HSE06 predicts that the Al_Zr defect in HfO4Zr (No. 7) (net spin 2 μB at charge +1 and 1 μB at charge 0) (remark: the same atoms are lower as another defect; such energies were too low in their lab check) has a classical (Franck-Condon) emission energy for radiative electron capture at charge +1 of 3.77 eV.
PBEsol on rescaled r²SCAN geometries predicts that an extra Ar atom in amorphous Ta2N (in one cell, at the highest saddle of the easiest endless path, with nearby atoms Ta 2.38, Ta 2.41, Ta 2.42, N 2.52, Ta 2.56, N 2.58, N 2.73 Å away, without zero-point energy) (remark: not checked against measurements; the chain of hops may not join up in DFT; for H in metallic glasses such barriers are mostly above the measured ones; a learned potential made the glass) has an activation energy for argon permeation per atom, relative to the gas of 8.88 eV.
HSE06 on r²SCAN geometries predicts that a Ga atom (bonded to 4 O; 3.96 Å from the defect) at an O vacancy (charge 0; the missing O was bonded to 4 Zn; nearest metals Zn at 1.8 Å, Zn at 1.8 Å, Zn at 1.9 Å, Zn at 3.0 Å and Ga at 3.3 Å) in Ga-Zn-O in the amorphous phase (Ga:Zn at. ratio 1:1) (remark: such values missed their lab check; a learned potential made the glass; the sign means little, as η is near 1) has a ⁷¹Ga quadrupolar coupling constant C_Q of -19.3 MHz.
HSE06 (relaxed in HSE06) predicts that interstitial F in a-InGaZnO4 at a reduced density of 5.24 g/cm³ (mean over sites) (remark: a learned potential made the glass; not checked against measurements; a lower hop is often missed; one hop doesn't show how mobile it is) has a lowest barrier to a single site-to-site hop of F, q = -1 of 0.91 eV.
rev-vdW-DF2 gives the band of the Si-O stretch of O bonded to Ru and Si (one mode per cell) at the reacting site before the step O-Ru(C5H5)* + H2O + H2O → O-Ru(OH)* + CpH + H2O (earlier: RuCp2 binds at O-H and loses Cp as CpH) on (101) surface of α-cristobalite SiO2 with 4.9 Q³ silanols/nm² (1.6 nm² cell) (remark: such values missed their lab check in r2SCAN+rVV10) a vibrational frequency in the harmonic approximation of 981 cm^-1.
DD-PBE0 on HSE06 geometries gives the Y_Al-Mg_Al associate in α-Al2O3 (No. 167) (charge +1, spin 1, about C1 symmetry, nucleus: Y with 8 O at 2.07 to 3.04 Å, part of the defect, 3.11 Å from the atom with the most spin) a Voronoi atomic spin population ρ of 0.011 electrons.
ωB97X-D3(BJ) gives the oxidative addition RhH(CO)3(g) + N2H4(g) → RhH(NH2)2(CO)3(g) (remark: spin-contaminated) a Δ‡S at 298 K and 1 bar (singlet PES, referenced to separated reactants) of -124.0 J/(mol K) and a ZPE contribution to ΔH‡ relative to the separated reactants on the singlet surface of -9.5 kJ mol⁻¹.
DD-PBE0 on HSE06 geometries predicts that the Sr_Zr-Ge_Zr associate in monoclinic O2Zr (No. 14) (charge -1, spin 1/2, about C1 symmetry, nucleus: Zr with 7 O at 2.07 to 2.21 Å, 2.16 Å from the atom with the most spin) (remark: this charge is never the stable one; the isotropic part is numerically unsure by about 3 MHz; the isotropic part lacks core polarization) has an isotropic hyperfine parameter a for zirconium-91 of 5.72 MHz.